Simulation summary

Li2ClF (space group P4/mmm, No. 123) / DFT (PBEsol) / heat of formation -2.25 eV atom⁻¹
Ni5Co6Cu (space group P3m1, No. 156) / DFT (PBE) / heat of formation 0.00 eV atom⁻¹
SnPbCs2I6 (space group P4/m, No. 83) / SevenNet-l3i5 (machine-learned potential) / heat of formation -1.11 eV atom⁻¹
Cs6OBr4 (space group R-3c, No. 167) / DFT-LDA / heat of formation -2.03 eV atom⁻¹
HfTiNiSi2 (space group I-4m2) / DFT (PBE) (remark: doubtful: it includes the strain energy of another functional's geometry) / heat of formation -0.54 eV atom⁻¹
GaYN2 (space group R-3m, No. 166) / PET-MAD-S 1.6 (machine-learned potential) / heat of formation -1.01 eV atom⁻¹
PtCr2In6O8 (space group R-3m, No. 166) / PBE+U / heat of formation -1.63 eV atom⁻¹
SnPbBa2O6 (space group P4/mmm, No. 123) / SCAN (remark: doubtful: it includes the strain energy of another functional's geometry) / heat of formation -2.20 eV atom⁻¹
GaInNAs (space group P3m1, No. 156) / TPSS / heat of formation 0.22 eV atom⁻¹
PtBa2H6 (space group Cmce, No. 64) / PET-MAD-S 1.6 (machine-learned potential) / heat of formation -0.64 eV atom⁻¹
Al2YBN4 (space group P3m1, No. 156) / rev-vdW-DF2 / heat of formation -0.60 eV atom⁻¹
LaSi2 (space group I4/mmm, No. 139) / DFT (PBEsol) / heat of formation -0.25 eV atom⁻¹; vs measured: LaSi2 (I41/amd): formation enthalpy -44.4 kcal/mol (298 K)